First-principles data

| compound | symmetry | theory | result |
|---|---|---|---|
| tetragonal Al5RhRu4 | P4/mmm, #123 | PBEsol | elastic stiffness constant C33 351.9 GPa; elastic stiffness constant C44 129.4 GPa; Poisson's ratio (Voigt–Reuss–Hill average) 0.275; longitudinal wave speed cL in a polycrystal 6.781 km/s; shear sound speed (polycrystalline) 3.777 km/s; Debye temperature derived from elastic moduli 530.4 K |
| trigonal TiZr4Hf3N8 | P3m1, #156 | PBEsol | elastic stiffness constant C33 566.0 GPa; elastic stiffness constant C44 116.5 GPa; Poisson's ratio (Voigt–Reuss–Hill average) 0.256 |
| rhombohedral Pd3Ca2Si | R-3m, #166 | PBEsol | elastic stiffness constant C33 199.1 GPa; elastic stiffness constant C44 26.14 GPa; Poisson's ratio (Voigt–Reuss–Hill average) 0.324 |
| Ta3Mo4 | I4/mmm | PBEsol | elastic stiffness constant C33 434.0 GPa; elastic stiffness constant C44 84.52 GPa; Poisson's ratio (Voigt–Reuss–Hill average) 0.322; longitudinal wave speed cL in a polycrystal 5.391 km/s; shear sound speed (polycrystalline) 2.765 km/s; Debye temperature derived from elastic moduli 364.9 K |